DFT-PBEsol run on AgTi7 [Fm-3m] finished: ΔEf = 0.1 eV per atom